Simulation summary

[r2SCAN+rVV10//rev-vdW-DF2] reaction TaCp(CO)4(g) + 5/2 SiH2Cl2(g) → TaSi2(s) + 1/2 SiCl2(g) + 5/2 C2H2(g) + 4 CO(g) + 1/2 H2(g) + 4 HCl(g) (remark: this method missed its lab check, putting depositions too far uphill): reaction energy without zero-point or thermal corrections = 12.13 eV, Gibbs reaction energy at 200 °C, all gases at 1 bar each = 6.12 eV, Gibbs reaction energy at 300 °C, all gases at 1 bar each = 4.99 eV, Gibbs reaction energy at 400 °C, all gases at 1 bar each = 3.85 eV
[PBEsol on rescaled r2SCAN geometries (VASP)] SiC (space group P63mc), Se on Si's site at the triple Shockley stacking fault (5,3) on (0001), 4H polytype, Zhdanov numbers counted towards the Si face, charge 0, relative to its cubic site in the bulk (remark: not checked against measurements; a lower structure may be missing): relative defect energy ΔE at a cubic (k) site 0.9 Å from the fault mid-plane towards the anion-polar face = 0.110 eV, segregation energy in a hexagonally stacked layer 1.6 Å from the fault centre towards the cation face = 0.274 eV, segregation energy in a cubic-stacked layer 4.1 Å from the fault centre towards the cation face = -0.030 eV
[r2SCAN+rVV10] amorphous HfO2 with 6.7 OH per nm², full inhibitor layer of trimethylamine (bound by NMe3 → NMe3*), 1.19 nm² cell, 1.7 molecules per nm² (remark: this method missed its lab check on layers' densities and losses; one more molecule would fit; one patch of a glass that a learned potential made; this layer may not form): mean ΔE_rxn per molecule = -0.97 eV, reaction energy for returning the most weakly bound molecule to the layer = -0.73 eV
[ωB97X-D3(BJ)] gas-phase ligand exchange RhCp(CO)2 + AlCl3 → RhCl(CO)2 + AlCpCl2: ΔS_TS (298 K, 1 bar, singlet, step 1 of 2, vs. separated reactants) = -186.0 J/(mol K), ΔE_ZPE (separated reactants → transition state of singlet step 1 of 2) = -0.2 kJ mol⁻¹
[B3LYP-D4/C-PCM] first intermediate along the pathway for aqueous Si–O cleavage by HF in SiO2 modeled as the Si(OH)3-OSiH3 cluster, 2 further explicit waters, etchant at 1 mol/L, associative path; at this point: adduct: silicon–oxygen separation along the bond to the leaving group = 1.787 Å, internuclear separation R(Si–F) of the new bond = 1.740 Å, entering group–reaction centre–leaving group bond angle = 180 deg
[r2SCAN+SOC] orthorhombic tungsten cobalt phosphide (WCoP) (space group Pnma), r2SCAN cell and atomic positions, with c > a > b: Sharvin conductance per unit area through the (001) plane = 0.314 ×10¹⁵ S/m², Sharvin conductance per unit area through the (100) plane = 0.191 ×10¹⁵ S/m², Sharvin conductance per unit area through the (010) plane = 0.413 ×10¹⁵ S/m², Sharvin conductance per unit area through the (110) plane = 0.359 ×10¹⁵ S/m², Sharvin conductance per unit area through the (101) plane = 0.268 ×10¹⁵ S/m², Sharvin conductance per unit area through the (011) plane = 0.387 ×10¹⁵ S/m²
[r2SCAN+rVV10] tetragonal (P42/nmc) HfO2 with Ba on 3.12% of the cation sites and compensating vacancies on 1.56% of the O sites, clamped to the polar phase's (111) plane at +2% biaxial strain, in its own lowest orientation, one quasi-random Hf31BaO63 cell (remark: the tetragonal cell is distorted, and is tetragonal only on average): mean Bader net atomic charge on barium = 1.54 e, mean Bader net atomic charge on hafnium = 2.73 e, mean Bader net atomic charge on oxygen = -1.37 e
[DFT-r2SCAN] cubic PtAl intermetallic (space group P2_13) (remark: not checked against measurements): area-normalised bulk conductance in the ballistic limit ([010] direction, 300 K) = 0.202 ×10¹⁵ S/m²
[HSE06-D3//r2SCAN+rVV10] AlMe2Cl adsorbed on hydroxylated bixbyite In2O3(111), with 3.4 bridging OH per nm², molecular adsorption, coverage 0.56 nm⁻² (remark: not checked against measurements; counts from the monomer, though the vapour can be largely dimers; at best metastable, as a reacted form is lower in r2SCAN+rVV10): electronic adsorption energy ΔE_ads, exothermic negative = -2.82 eV
[DFT-HSE06] O interstitial near the amorphous HfO2/amorphous InGaZnO4 interface, charge-dependent bonding (+2: 3 Hf + 1 O, -2: 3 Hf), 3.9 Å within a-HfO2 from interface 1 (remark: one site in one model; a metastable level; the glass itself may hold the carrier; not converged with the cell's size; this method missed its lab check; includes rebonding): vertical charge transition level above the VBM of amorphous InGaZnO4 (charge +1 → 0) = 3.52 eV, Franck-Condon shift in the final state of the +1 → 0 charge transition = 1.66 eV, vertical charge transition level above the VBM of amorphous InGaZnO4 (charge 0 → +1) = 0.42 eV, Franck-Condon shift in the final state of the 0 → +1 charge transition = 1.44 eV, ΔQ between the relaxed geometries of charge states +1 and 0 = 16.9 amu^½ Å
[harmonic transition-state theory on RPBE//rev-vdW-DF2] dissociation of adsorbed O2 into 2 adsorbed O atoms on Rh(211) at an O precoverage of 16.9 nm⁻², periodic surface cell of 1.07 square nanometres (remark: the layer has a lower arrangement that the search missed; the surface itself rearranges; may include a further rebuilding of the surface; the layer is metastable; any barrier to entering the layer is left out): log10 of the reactive sticking probability at 300 °C, assuming no blocking by the layer = -7.0
[ωB97M-V//ωB97X-D3(BJ)] formation of the F⁺ fragment ion from gaseous MoF4(OH)⁺ by neutral loss of MoF3(OH) (remark: not checked against measurements; a structure keeps a stray imaginary mode): 0 K dissociation energy = 12.01 eV
[RPBE + defect scattering theory] cubic Ir (space group Fm-3m), W_Ir defect (remark: spin-orbit coupling would change it): Δρ_0/c in the dilute limit = 2.09 μΩ cm per at.%
[r2SCAN+rVV10] amorphous As2Se3, reaction As-As + H2O → As-OH + H-As of one molecule with one As-As bond, at one 2.55 Å bond picked as typical, with the attacked As bonded to 2 Se and 1 As, and the leaving As to 2 Se and 1 As at angles of 101° and 103° to the bond, with the molecule beside it, before it reacts (remark: a learned potential made the glass): net atomic charge on the attacked As (Bader) = 0.38 e, atoms-in-molecules (AIM) net charge of the leaving arsenic = 0.31 e, Bader charge on the O atom of the molecule = -1.27 e, Bader effective charge of the H atom that undergoes transfer = 0.62 e
[RPBE//rev-vdW-DF2] ring opening of adsorbed cyclo[C(CH3)(O)CHCHCHCH] to CH3C(O)CHCHCHCH* on Ru(0001) (remark: not checked against measurements): reaction energy with each species adsorbed separately = -0.33 eV
[DFT-r2SCAN] cubic NiAl intermetallic (space group Pm-3m), tensile loading in the [110] direction, uniaxial stress state (remark: not checked against measurements; approximate; only a few wavevectors were tested): ideal strength (true stress, limited by phonon instability) = 17.5 GPa, tensile ε_eng at instability onset = 8.6 %
[LAK on r2SCAN geometries] amorphous phase of In-Ga-Zn-O with 1:1:2 cation stoichiometry, Zn atom (neighbours O at 1.91, 1.94, 1.97 and 2.05 Å; nearest metal Zn at 3.20 Å; 2.34 Å from the defect) at interstitial H (charge 0; as H on metal; nearest metals Zn at 1.7 Å, Ga at 2.0 Å, Zn at 2.3 Å, Ga at 2.5 Å and Ga at 3.4 Å) (remark: a learned potential made the glass; the structure isn't a minimum in HSE06; this form is never the stable one in HSE06): s-like net spin within the atom's PAW radius = -0.003 electrons, p spin population ρ_p inside the atom's PAW sphere = -0.004 electrons, atomic d spin population ρ_d within the PAW radius = 0.002 electrons
[a collision-limit estimate on ωB97M(2)//PBE0-D3(BJ)] gas-phase reaction Co(thd)2 → Co(thd) + thd, thd: 2,2,6,6-tetramethyl-3,5-heptanedionato (remark: not checked against measurements): log₁₀ of the upper-bound high-pressure-limit rate coefficient in s⁻¹ at 200 °C = -26.6, log₁₀ of the upper-bound high-pressure-limit rate coefficient in s⁻¹ at 300 °C = -18.1, log₁₀ of the upper-bound high-pressure-limit rate coefficient in s⁻¹ at 400 °C = -12.2
[r2SCAN+rVV10//rev-vdW-DF2] cubic cobalt silicide (CoSi2) (space group Fm-3m), (100) facet, outer planes as cut: Si2/Co/Si2/Co at depths of 0.0/1.3/2.7/4.0 Å (remark: not checked against measurements): surface energy per unit area (at mid-range chemical potentials) = 2.28 J/m2
[detailed balance with unit sticking on r2SCAN+rVV10//rev-vdW-DF2] Cu(dmap)2 adsorbed on Cu(111), dmap: 1-dimethylamino-2-propoxide (remark: the same calculation in rev-vdW-DF2 missed its lab check on binding energies): log10 of the thermal desorption rate constant k_des in s⁻¹ at 200 °C = -9.7, log10 of the thermal desorption rate constant k_des in s⁻¹ at 300 °C = -4.8, log10 of the thermal desorption rate constant k_des in s⁻¹ at 400 °C = -1.5
[r2SCAN+rVV10] Ca/O co-substituted wurtzite Al0.67Sc0.33N (4.17% of cation sites Ca, 4.17% of anion sites O), zero stress, single Al30Sc16Ca2N46O2 SQS, homogeneous polarization switching via the nonpolar h-BN-like phase: mean anion displacement relative to the cations = 0.988 Å, effective charge of an anion over its travel = -2.99 e
[ωB97M-V//ωB97X-D3(BJ)] dissociative ionization of gaseous MgH2 into MgH + H⁺ + 2 e⁻ by electron impact (remark: not checked against measurements): thermochemical threshold at 0 K = 16.52 eV
[r2SCAN+rVV10] β-Si3N4(0001) functionalized with NH2 at 6.0/nm² and NH at 6.0/nm², band of the symmetric N-C stretch of CH3 bonded to N (mixed with the rock of CH3 bonded to N; one mode per cell) at the reacting site after the step N-H* + SiMe2(NMe2)2 → N-SiMe2(NMe2)* + HNMe2, slab model with a cell area of 1.5 nm² (remark: such values missed their lab check in r2SCAN+rVV10; the product may have lower forms): harmonic frequency ω = 991 1/cm, harmonic frequency ω of the deuterated analog (D for H) = 841 1/cm
[DFT-PBEsol] polar orthorhombic Hf0.5Zr0.5O2 (Pca2₁) with N on 3.12% of anion sites, charge-compensated by vacancies on 1.56% of O sites, (001) film, +2% epitaxial strain, one Hf16Zr16O61N2 SQS supercell (remark: not checked against measurements): ε_r^S (static, mean) = 26.4, out-of-plane static dielectric constant at fixed strain = 26.8, mean optical dielectric constant = 5.41, static dielectric constant along the long a axis at fixed strain = 23.0, clamped static relative permittivity along b = 29.6, polar-axis (c) static dielectric constant, strain-clamped = 26.8